hexagonal Lu3Mn3Ga2Si (space group P-62m) by DFT-r2SCAN -> formation enthalpy -0.5 eV per atom
rhombohedral Mg2Al3CrS8 (space group R-3m) by DFT-r2SCAN -> formation enthalpy -1.4 eV per atom
orthorhombic Hf2ZrN4 (space group Cmcm) by DFT-r2SCAN -> formation enthalpy -1.9 eV per atom
orthorhombic SrAuGa (space group Pnma) by DFT-r2SCAN -> formation enthalpy -0.7 eV per atom
tetragonal Sn5SbTe4 (space group I4/mmm) by r2SCAN+rVV10 -> formation enthalpy -0.2 eV per atom
hexagonal CaHgSn (space group P63mc) by r2SCAN+rVV10 -> formation enthalpy -0.6 eV per atom
cubic MgHfPt2 (space group Fm-3m) by DFT-r2SCAN -> formation enthalpy -1.1 eV per atom
monoclinic Cu2ZnSnTe2S2 (space group C2) by r2SCAN+rVV10 -> formation enthalpy -0.4 eV per atom